First-principles data

Formula	Symmetry	Case	Method	Remark	Result
amorphous HfO2	-	reaction Hf-O + HCl → Hf-Cl + H-O of one molecule with one Hf-O bond, at one 1.92 Å bond picked for a low transition state and for a low product, with the attacked Hf bonded to 7 O, and the leaving O to 2 Hf at an angle of 113° to the bond	r2SCAN+rVV10	a learned potential made the glass; other bonds change too; the molecule falls apart with no barrier; the attacked bond doesn't fully break	zero-point contribution to the energy of reaction (referenced to the isolated molecule and pristine glass) 0.16 eV
rearranged form of bare C54-TiSi2(001), after adsorbing 23.0 H per nm²	-	1.57 nm² cell	r2SCAN+rVV10	a rebuilt layer, which a real surface needn't reach; from a provisional projection	bond-averaged ICOHP before surface treatment for the retained back bonds to titanium of a raised surface silicon atom binding 3 added H -1.87 eV; mean post-modification ICOHP of the unbroken back bonds to titanium for a lifted surface silicon atom bonded to 3 of the added hydrogen atoms -1.19 eV
non-crystalline InGaZnO4 formed by cooling at 270 kelvin per picosecond	-	In atom (bonded to 6 O; 2.91 Å from the defect) at interstitial H (charge +1; as a hydroxyl; nearest metals Zn at 2.4 Å, In at 2.6 Å, Ga at 2.6 Å, In at 2.8 Å and In at 2.9 Å)	r²SCAN	not checked against measurements; a learned potential made the glass; without the cell's charged background, about 0.2 eV higher per unit of positive charge; with the core hole its sign may differ	initial-state ΔBE(In 1s) vs. the In mean in the defect-free film -0.04 eV; initial-state In 1s core-level binding energy shift relative to the same atom in the defect-free structure 0.21 eV
the reaction Ni(PF3)4(g) + SiH2I2(g) → NiSi(s) + 4 PF3(g) + 2 HI(g)	-	-	ωB97M(2) with measured sublimation enthalpies and rev-vdW-DF2's formation energy of the solid	the same calculation in ωB97M-V missed its lab check	reaction enthalpy at 298 K 3.84 eV
amorphous TiO2 with 4.1 OH/nm²	-	MoO2Cl2 adsorbed on a full inhibitor layer of butanethiol (bound by BuSH + OH* → C4H9S* + H2O; 2.7 per nm²), less one molecule per cell,, 1.46 nm² cell, gas at 10 Pa	transition-state theory on ωB97M-V//r2SCAN+rVV10	not checked against measurements; one patch of a glass that a learned potential made; with estimated vibrations	log10 θ_mol,eq (fractional, non-reactive) at 400 °C -2.5
cubic NiAl	Pm-3m	Mg_Al at the (110) APB, with a shift of 1/2[1-11], after sliding sideways from the ideal structure	RPBE on r2SCAN geometries	not checked against measurements	ΔE_seg (site adjacent to the fault plane, nearest position, negative = segregation favored) 0.025 eV; ΔE_seg (most favorable site near the fault, negative = segregation favored) 0.007 eV
gaseous ZrF4(NHMe2)	-	name: (dimethylamine)tetrafluorozirconium	binary-encounter-Bethe (BEB) theory on Hartree-Fock orbitals with an ωB97M-V threshold	not checked against measurements; Hartree-Fock's electronic state may differ from DFT's	rate coefficient for ionization by electron impact (Maxwell–Boltzmann distribution, k_BT_e = 2 eV) 6.7e-17 m³/s; rate coefficient for ionization by electron impact (Maxwell–Boltzmann distribution, k_BT_e = 3 eV) 8.4e-16 m³/s; rate coefficient for ionization by electron impact (Maxwell–Boltzmann distribution, k_BT_e = 5 eV) 8.4e-15 m³/s; rate coefficient for ionization by electron impact (Maxwell–Boltzmann distribution, k_BT_e = 10 eV) 6.3e-14 m³/s
(101) face of alpha-cristobalite SiO2 carrying 4.9 hydroxyls per square nanometre as single silanols	-	C atom (in a molecule with no bond to the surface; bonded to 2 H and 2 C; C-C 1.52 to 1.53 Å) of intact adsorbed BuPO3H2, coverage 0.61 per nm²	r2SCAN ΔSCF on r2SCAN+rVV10 geometries	not checked against measurements	core-level C 1s binding-energy shift (relative to C bonded to 2 H and 2 C in gaseous BuPO3H2, 1.52 and 1.52 Å from its heavy neighbours) -0.37 eV; initial-state part of the C 1s shift (relative to C bonded to 2 H and 2 C in gaseous BuPO3H2, 1.52 and 1.52 Å from its heavy neighbours) 0.14 eV; final-state (screening) part of the C 1s shift (relative to C bonded to 2 H and 2 C in gaseous BuPO3H2, 1.52 and 1.52 Å from its heavy neighbours) -0.51 eV
clean molybdenum (110) surface	-	bis(ethylcyclopentadienyl)ruthenium adsorbed on a full inhibitor layer of butanal (bound by butanal → C4H7O* + ½ H2; 5.9 per nm²), less one molecule per cell,, 1.54 nm² cell	transition-state theory on optB88-vdW//r2SCAN+rVV10	not checked against measurements; with estimated vibrations	Arrhenius activation energy of molecular desorption at 250 °C 0.79 eV; base-10 logarithm of the rate constant for desorption of the intact molecule in s⁻¹ at 150 °C 8.8; base-10 logarithm of the rate constant for desorption of the intact molecule in s⁻¹ at 250 °C 10.6; base-10 logarithm of the rate constant for desorption of the intact molecule in s⁻¹ at 350 °C 11.8
wurtzite AlN co-doped with In (8.33% of cation sites) and Y (8.33% of cation sites)	-	stress-free, one quasi-random Al40In4Y4N48 cell, single domain	r2SCAN+rVV10	this method missed its lab check	piezoelectric coefficient d33 6.8 pm/V; piezoelectric coefficient d31 -2.9 pm/V; piezoelectric coefficient d15 -3.9 pm/V; effective d33,f of a film clamped by its substrate, along c 4.77 pm/V
Cu	Fm-3m	cleavage through a sheet of interstitial O in the (111) plane, 4.52 O per nm² or 1 per 4 primitive cells of the plane, neutral cell, cut between atomic planes 2.06 Å apart	PBEsol on rescaled r2SCAN geometries	not checked against measurements	change in work of separation per O solute atom vs. the undoped crystal, without surface relaxation -1.52 eV; peak cohesive stress in unrelaxed cleavage, approximated by the stress at r2SCAN's peak-stress opening 16.8 GPa; relative change in peak traction compared with the pure crystal, estimated at the r2SCAN peak opening -29.3 %
wurtzite AlN alloyed with Sc at 8.33% of the cation sites	-	(0001) film at +2% biaxial strain, one quasi-random Al44Sc4N48 cell, uniform polarization reversal through the layered hexagonal structure	r2SCAN+rVV10	-	P_sp (half the switching charge along c) 119.1 μC/cm2; mean anion shift relative to the cation sublattice 1.070 Å; average dynamical charge per anion along the switching path -3.04 e
InMe2Cl adsorbed on hydroxylated α-Al2O3(0001), with 15.3 bridging OH per nm²	-	coverage 0.73 per nm², intact	RPBE-D3//r2SCAN+rVV10	not checked against measurements; counts from the monomer, though the vapour can be largely dimers	ΔE_ads (negative means binding) -1.43 eV
gaseous TeOBr	-	name: bromooxotellurium	CCSD(T)//ωB97X-D3(BJ)	not checked against measurements	vertical ionization potential 8.82 eV; first adiabatic ionization energy 8.85 eV; vertical electron affinity (VEA) 2.04 eV
Ru(EtCp)2 adsorbed on bare rutile SnO2(110)	-	coverage 0.78 per nm², intact	RPBE-D3//r2SCAN+rVV10	not checked against measurements; depends on the slab's thickness	ΔE_ads (negative means binding) -1.27 eV
gas-phase ligand-exchange reaction NbCl5 + SiH(CH3)3 → NbHCl4 + SiCl(CH3)3	-	-	r2SCAN-D4//ωB97X-D3(BJ)	not checked against measurements	heat of reaction ΔH at 298 K -2.5 kJ mol⁻¹
an isolated pair of neutral Hf and Pb atoms	-	lowest electronic state found, spin-unrestricted	scalar-relativistic CCSD(T)	unlike r2SCAN's	number of unpaired electrons (n_α − n_β) at r = 1.2 Å 2; number of unpaired electrons (n_α − n_β) at r = 1.5 Å 0.00
amorphous indium-zinc oxide (1:3 In:Zn)	-	Zn atom (bonded to 5 O; 3.84 Å from the defect) at interstitial H (charge -1; as H on metal; nearest metals Zn at 1.7 Å, Zn at 1.7 Å, Zn at 2.5 Å, Zn at 2.7 Å and Zn at 2.8 Å)	r²SCAN	such values missed their lab check; a learned potential made the glass; usually not the lowest form at this charge	⁶⁷Zn C_Q 18.1 MHz; electric field gradient asymmetry parameter 0.76
gas-phase ligand-exchange intermediate (reactants CuCl + BH3, products CuH + BH2Cl)	-	singlet, with both the old and the new bonds	ωB97X-D3(BJ)	-	r_Cu–Cl (bond cleaved in the reaction) 2.22 Å; Mayer bond order of the Cu–Cl bond broken in the reaction 0.55; r_B–H (bond cleaved in the reaction) 1.32 Å; Mayer bond order of the B–H bond broken in the reaction 0.61; r(Cu–H) for the bond made in the reaction 1.67 Å; Cu-H MBO (bond formed on reaction) 0.38
gaseous Ti(NH2)2⁺	-	doublet, cation of: diamidotitanium	ωB97X-D3(BJ)	-	zero-point energy 1.352 eV; minimum harmonic frequency ω_min 168 cm⁻¹; highest normal-mode frequency (harmonic) 3602 cm⁻¹
solid Si5H8Cl4 (SMILES Cl[SiH2][Si]([SiH2]Cl)([SiH2]Cl)[SiH2]Cl)	-	molecular crystal, space group I-4, 1 formula unit per primitive cell	rev-vdW-DF2	this method missed its lab check on differences between like compounds; melting and decomposition are ignored; a very soft mode may overstate the entropy and pressure; this functional's sublimation energies depend on the pseudopotentials	base-10 logarithm of the vapor pressure in Pa at 25 °C -0.2; base-10 logarithm of the vapor pressure in Pa at 75 °C 2.7; base-10 logarithm of the vapor pressure in Pa at 125 °C 4.9; equilibrium sublimation temperature at p = 1 Torr 336 K
monoclinic (P21/c) HfO2 with Y on 18.8% of the cation sites and compensating vacancies on 4.69% of the O sites	-	stress-free, one quasi-random Hf26Y6O61 cell	r2SCAN+rVV10	not checked against measurements	mean optical dielectric constant 4.38
gaseous CaCl⁺	-	singlet, cation of: calcium monochloride	ωB97X-D3(BJ)	-	Ca–Cl interatomic distance 2.317 Å
bulk solid Mg(C6H13N)(C5H5)2 (C6H13N structure in SMILES: NC1CCCCC1)	-	molecular crystal, space group P21/c, 8 formula units per primitive cell	rev-vdW-DF2	-	ρ 1.170 g/cm³; unique-axis cell parameter 19.212 Å